a (100)-oriented CaSc$_{2}$Pd$_{2}$ surface in P4/mbm (7.8 Å slab) was studied in optPBE-vdW (remark: doubtful: it includes the strain energy of another functional's geometry), where its specific surface energy equals 1.18 J m-2.

a (10$\bar{1}$1)-oriented Cu$_{7}$Al$_{6}$ surface in R$\bar{3}$m (8.3 Å slab) was studied in r2SCAN+D3(BJ), where its workfunction equals 4.63 eV.

A neutral Si-on-Au antisite in AuCu4Si in C2/m (24-atom cell, from the pure elements) was studied in HSE06 hybrid DFT (remark: doubtful: it includes the strain energy of another functional's geometry), where its energy of formation equals -0.05 eV.

A (100) slab of VTaC$_{2}$ (~13 Å thick) was studied in HSEsol, where its calculated VBM–CBM gap equals 0.00 eV.

TiFe$_{3}$Al$_{2}$ in P4/mmm was studied in PET-OMat-S (machine-learned potential), where its mean atomic volume equals 12.3 Å^3/atom.

NbW2AlN4 in Pm was studied in HSE12, where its electronic density of states near the Fermi level (within about 0.4 eV) equals 0.193 states/eV per atom.

Within MACE-MPA-0 (machine-learned potential), Cu$_{\mathrm{Pt}}$ (next to 4 Co and 8 Fe) in Fe$_{4}$CoPt$_{3}$ in C2/m (1 out of 12) is found to have an energy of substitution of 0.97 eV.

Within DFT (PBEsol), a neutral Ga-on-Se antisite (next to 3 Mn) in Mn3GaVSe8 in R3m (26-atom cell) (remark: doubtful) is found to have an electronic density of states near the Fermi level (within about 0.4 eV) of 0.536 states/eV per atom, a DOS spin polarization near E$_{F}$ of -16.57 %, a total magnetic moment per cell of 12.92 μB and a largest on-site spin moment of 2.486 μB.

Within r2SCAN+rVV10, neutral V$_{\mathrm{O}}$ (site 3 of 4) in GeNO$_{2}$ in Pm (32-atom host supercell, chemical potentials taken from the elemental phases) is found to have an energy of formation of 3.80 eV.

Within MACE-MPA-0 (machine-learned potential), neutral V$_{\mathrm{Br}}$ (next to 2 K, 3 Rb and 1 Tl) in Rb$_{2}$KTlBr$_{4}$ in P2/m (32-atom host supercell, chemical potentials taken from the elemental phases) is found to have an energy of formation of 2.99 eV.

La$_{2}$Ni$_{2}$SbP in P$\bar{6}$m2 was studied in r2SCAN meta-GGA, where its unit-cell parameter a equals 4.206 Å and its lattice parameter c equals 8.447 Å.

A two-dimensional structure of Hf$_{3}$Te$_{2}$ in I4/mmm (3-layer slab) was studied in r2SCAN+D3(BJ), where its calculated VBM–CBM gap equals 0.00 eV.

a (010)-oriented Ta$_{2}$W$_{4}$Mo surface in Cm (11.2 Å slab) was studied in vdW-DF-C09 (remark: doubtful: it includes the strain energy of another functional's geometry), where its specific surface energy equals 3.68 J m-2.

CuAgBiF$_{8}$ in Cm was studied in optB88-vdW (remark: doubtful: it includes the strain energy of another functional's geometry), where its formation enthalpy equals -1.74 eV per atom.

Hf6CuAs2 in P-62m was studied in PET-OMat-S (machine-learned potential), where its formation enthalpy equals -0.56 eV per atom.

Within r2SCAN meta-GGA, neutral Rh$_{\mathrm{Bi}}$ in RhBiS$_{2}$ in R$\bar{3}$m (supercell of 28 atoms) is found to have an electronic density of states near the Fermi level (within about 0.4 eV) of 0.203 states/eV per atom.